formula & case & method & remark & stable charge with the Fermi level at the VBM of GaAs [e] & stable charge with the Fermi level at the CBM of GaAs [e] \\
\hline
substitutional Ga on an As site near the Al$_2$O$_3$/GaAs(001) interface with As-terminated GaAs & 6.5 Å into the GaAs from interface 2, the lower As-terminated (001) face of GaAs against Al2O3, at a site bonded to 4 Ga & HSE06 hybrid DFT & one site in one model; shallow levels aren't counted & 0.00 & -2 \\
arsenic vacancy (V_As) close to the interface of gallium-terminated GaAs(001) with HfO$_2$ & 1.8 Å into the GaAs from interface 1, the upper cation-terminated (001) face of GaAs against HfO$_2$, site bonded to 4 Ga & HISS & one site in one model; shallow levels aren't counted; the defect moves or rebonds away from this site & 3 & -3 \\